Crystal & Space group & System & Functional & Remark & Result \\
\hline
aqueous Si(OH)$_2$F-GeH$_3$ + HF$_2$⁻ reaction (Si–Ge cleavage, SiGe cluster model) & - & 3 further explicit waters, etchant at 1 mol/L, associative path & LC-ωPBE-D3(BJ)/SMD//B3LYP-D4 & this method missed its lab check & Gibbs energy of the product complex relative to the separated reactants (25 °C) -95.6 kJ/mol \\
α-Al$_2$O$_3$ & R-3c, no. 167 & Zn–H defect pair (Zn$_{Al}$–H$_{i}$), charge +2, spin 1, about C1 symmetry, nucleus: O with 3 Al at 1.88 to 2.00 Å, 2.72 Å from the atom with the most spin & r²SCAN on HSE06 geometries & - & quadrupole coupling eQVzz/h of ¹⁷O -10.6 MHz; net spin on the atom (in its Voronoi cell) 0.682 electrons \\
tetragonal AlTiN$_2$ & I4$_1$/amd, no. 141 & Re atom occupying a Ti lattice site, an ordered alloy & optB86b-vdW on r²SCAN geometries & not checked against measurements & solution energy (against bulk Re and bulk Ti) 4.06 eV \\
La atom dissolved interstitially in amorphous Ta$_4$N & - & relaxed from the largest voids, mean over sites & PBEsol on r²SCAN geometries & not checked against measurements; a learned potential made the glass & solution energy (against bulk La) 1.83 eV \\
W_6 on graphene & - & lowest form found, unreacted with the surface & r²SCAN+rVV10 & this method missed its lab check & binding energy per atom against isolated adatoms (positive if bound) 4.10 eV; energy to detach one atom as an isolated adatom 5.82 eV; energy per atom relative to the bulk metal 3.67 eV; binding energy per atom against free atoms (positive if bound) 4.68 eV; energy to split into adsorbed clusters of 4 and 2 atoms 7.15 eV; energy to split into adsorbed clusters of 3 and 3 atoms 8.00 eV \\
a-SiO$_2$ surface with an areal OH density of 4.1 × 10¹⁴ cm⁻² & - & reaction O-H* + O-SnI3* → (O)2SnI2* + HI (later ligand exchange; following O-H* + SnI4 → O-SnI3* + HI; the grafted Sn is bonded to one O of the surface), 1.45 nm² cell & r²SCAN+rVV10 & one patch of a glass that a learned potential made & highest occupied level of the slab (before the step, relative to vacuum) -7.32 eV; lowest unoccupied level of the slab (before the step, relative to vacuum) -4.28 eV; highest occupied level of the slab (after the step, with any gaseous product gone, relative to vacuum) -7.43 eV; lowest unoccupied level of the slab (after the step, with any gaseous product gone, relative to vacuum) -4.04 eV \\
InGaZnO$_4$ with an amorphous structure & - & O atom (bonded to 1 Ga and 3 Zn; 3.96 Å from the defect) at an O vacancy with one H 3.5 Å away (charge -1; as H on metal; the missing O was bonded to 3 In and 1 Ga; the metals nearest to the vacant site are In at 1.6 Å, In at 1.8 Å, In at 2.2 Å, Zn at 3.5 Å and Ga at 3.6 Å) & LAK on r²SCAN geometries & such values missed their lab check; a learned potential made the glass; metals trap two of the electrons, and in HSE06 such forms are almost never as stable as charge +1 & quadrupole coupling C_Q of ¹⁷O 1.12 MHz \\
Al(C$_2$H$_5$)$_2$Cl(a) → Al(C$_2$H$_5$)Cl(a) + C$_2$H$_5$(a), RuAl(110), Al/Ru termination & - & - & rev-vdW-DF2 & this method puts whole depositions too far uphill & reaction energy (each species adsorbed separately) -0.19 eV \\
interstitial O$_2$ in an amorphous In–Ga–Zn oxide with atomic ratio In:Ga:Zn = 2:1:1 & - & - & DD-PBE0 & a learned potential made the glass; not checked against measurements; only 4 of 8 sites gave a value; it may sooner change its charge at most sites; a lower hop is often missed; one hop doesn't show how mobile it is; the sites that gave a value needn't be typical & standard deviation over sites beside voids of the lowest single-hop barrier (charge 0, O2 moves to another place) 0.96 eV \\
pair of chlorine atoms replacing neighboring sulfur atoms on opposite faces of a free-standing 2H-phase WS$_2$ monolayer & - & - & r²SCAN+rVV10 & such values missed their lab check & transition level above valence band (0/-1) 1.92 eV; transition level below conduction band (0/-1) 0.05 eV; transition level relative to the vacuum level (0/-1) -4.03 eV \\
c-Si & - & N–Se defect pair (N$_{Si}$–Se$_{Si}$), charge 0, spin 1/2, about C3v symmetry, nucleus: Si with 3 Si at 2.33 to 2.35 Å and 1 Se at 2.42 Å, with the most spin, mean of 3 alike & HSE06 & the cell is far too small for this state; sensitive to the k-mesh; the isotropic part lacks core polarization & isotropic ²⁹Si hyperfine coupling a -12.2 MHz; axial ²⁹Si hyperfine coupling b (A∥ = a + 2b) -5.94 MHz \\
hexagonal Ti & P6$_3$/mmc, no. 194 & unsupported 0.23-nm-thick nanosheet with (0001) faces, made, 1 atomic layer & RPBE on rescaled r²SCAN geometries & not checked against measurements & excess energy over the bulk crystal (0 K) 1.878 eV/atom; excess energy per nominal surface area (0 K) 1.97 J/m² \\
second intermediate in the aqueous cleavage of the Ge-Ge bond of Ge(GeH3)(OH)F-GeH3 (a cluster model of germanium) by water & - & 3 further explicit waters, in pure water, associative path; at this point: with the bond broken and a new group on the center & ωB97M-V/SMD//B3LYP-D4 & - & intrinsic atomic orbital charge on the central Ge 1.38 e; intrinsic atomic orbital charge on the leaving Ge -0.32 e \\
amorphous mixed oxide of indium, gallium and zinc in the atomic proportions 1:4:1 & - & O atom (bonded to 2 Ga and 2 Zn; 2.97 Å from the defect) at interstitial H (charge +1; as a hydroxyl; nearest metals Ga at 2.3 Å, Ga at 2.4 Å, Zn at 2.5 Å, Zn at 2.6 Å and Ga at 3.1 Å) & r2SCAN & such values missed their lab check; a learned potential made the glass & quadrupole coupling C_Q of ¹⁷O 4.36 MHz; field-gradient asymmetry η 0.27 \\
amorphous In-Ga-Zn oxide (In:Ga:Zn = 2:3:1) & - & O atom (bonded to 2 In and 1 Ga; 3.28 Å from the defect) at interstitial H (charge +1; as a hydroxyl; nearest metals Ga at 2.5 Å, In at 2.6 Å, Ga at 2.7 Å, In at 2.9 Å and Ga at 2.9 Å) & r2SCAN & such values missed their lab check; a learned potential made the glass & quadrupole coupling C_Q of ¹⁷O 5.59 MHz; field-gradient asymmetry η 0.75 \\
HCHO* on Rh(100) & - & - & RPBE//rev-vdW-DF2 & the same calculation in rev-vdW-DF2 missed its lab check on binding energies & harmonic free energy of adsorption at 10 Pa (200 °C) 0.63 eV; harmonic free energy of adsorption at 10 Pa (300 °C) 0.89 eV; harmonic free energy of adsorption at 10 Pa (400 °C) 1.15 eV \\
amorphous gallium-zinc oxide (1:2 Ga:Zn) & - & Zn atom (bonded to 5 O; to 4 O without the defect; 3.59 Å from the defect) at interstitial H (charge -1; as H on metal; nearest metals Ga at 1.6 Å, Zn at 1.7 Å, Zn at 2.8 Å, Ga at 3.1 Å and Zn at 3.4 Å) & HSE06 on r²SCAN geometries & such values missed their lab check; a learned potential made the glass; usually not the lowest form at this charge; includes a lasting rearrangement of the glass; the sign means little, as η is near 1 & quadrupole coupling C_Q of ⁶⁷Zn -22.0 MHz \\
chlorinated HfO$_2$(-111) (monoclinic) with 2.3 terminal Cl and 6.9 bridging Cl per square nanometre & - & recoil ejection of HfCl3 from the surface, kick along the outward normal to the group HfCl3 as a whole with ligands that it shared with its neighbours, which has 4 Hf-O and 5 Cl-Hf bonds to the surface and whose Hf lies 2.16 Å below the highest atom, 1.31 nm² cell at 0 K, one trajectory after a recoil of 17.21 eV & r²SCAN molecular dynamics & may be off, as the trajectory didn't conserve energy well & force pulling the HfCl3 back (at 15.9 fs) 6.78 eV/Å; force pulling the HfCl3 back (at 32.57 fs) 5.47 eV/Å; force pulling the HfCl3 back (at 52.89 fs) 3.78 eV/Å; force pulling the HfCl3 back (at 73.44 fs) 4.42 eV/Å; force pulling the HfCl3 back (at 97.57 fs) 3.53 eV/Å; force pulling the HfCl3 back (at 124.53 fs) 3.15 eV/Å \\
AlN(0001) surface with NH$_2$ on 75 % of the outermost Al atoms and NH$_3$ on the remaining 25 % & - & one impact of a neutral 25 eV Ar atom, incident along the normal, on a line that passes 0.88 Å from H 0.5 Å above the top and 0.77 Å from H 0.3 Å above the top, slab at 0 K & r²SCAN molecular dynamics & the total energy wasn't well conserved; one trajectory, not a mean & greatest recoil energy of any of the slab's N atoms 4.22 eV; greatest recoil energy of any of the slab's Al atoms 11.03 eV; greatest recoil energy of any of the slab's H atoms 0.70 eV \\
Zr-substituted 2H-MoS$_2$ (P63/mmc, 4.17% of Mo replaced, N_Zr = 7.7×10²⁰ cm⁻³) & - & bulk layered crystal, periodic array of neutral dopants, at the undoped r2SCAN+rVV10 lattice, no spin-orbit coupling & HSE06 on r²SCAN+rVV10 geometries & not checked against measurements & energy of the conduction valley at K relative to the band edge (undoped host) 0.001 eV; change on doping in the energy of the conduction valley at K relative to the band edge 0.036 eV \\
the reaction Ru(cymene)(chd)(g) + O2(g) → Ru(s) + cyclo[C(C(CH2)(CH3))CHCHC(CH3)CHCH](g) + C6H6(g) + 2 H2O(g) & - & chd: 1,3-cyclohexadiene, cymene: p-cymene & rev-vdW-DF2 & this method missed its lab check, putting depositions too far uphill & electronic reaction energy -4.41 eV; reaction free energy with each gas at 1 bar (200 °C) -6.13 eV; reaction free energy with each gas at 1 bar (300 °C) -6.47 eV; reaction free energy with each gas at 1 bar (400 °C) -6.81 eV \\
initially bare InP(110), after adsorbing 2.7 Br per nm² & - & 1.47 nm² cell & r²SCAN+rVV10 & a rebuilt layer, which a real surface needn't reach; this method missed its lab check on level shifts & highest occupied level of the slab's upper half (relative to vacuum) -6.14 eV; lowest unoccupied level of the slab's upper half (relative to vacuum) -4.78 eV \\
beta-Si$_3$N$_4$ & - & As atom occupying a Si lattice site, charge -3, As relaxed off the site, like an interstitial beside a vacancy, no free-carrier scattering, 1e20 defects/cm³, averaged over directions & HSE06 (partly with r²SCAN force constants) + T-matrix and Boltzmann transport & the same calculation in r2SCAN missed its lab check on dopants that give free carriers; the defect's scattering is probably a little low; this method makes the pure crystal's conductivity far too high; a defect's relative effect may be much too large & reduction of the lattice thermal conductivity at 300 K 70 % \\
monoclinic ZrO$_2$ & - & F–Ti defect pair (F$_{O}$–Ti$_{Zr}$), charge -1, spin 1, on the O site with 3 Zr at a mean 2.09 Å, about C1 symmetry, nucleus: F with 2 Zr at 2.15 to 2.26 Å and 1 Ti at 2.20 Å, part of the defect, 2.2 Å from the atom with the most spin & HSE06 & in a test radical the isotropic part was over 25% off the all-electron value & principal ¹⁹F hyperfine value (smallest in size) 13.9 MHz; principal ¹⁹F hyperfine value (middle in size) 24.0 MHz; principal ¹⁹F hyperfine value (largest in size) 26.4 MHz; core-polarization part of the isotropic ¹⁹F hyperfine coupling -1.52 MHz \\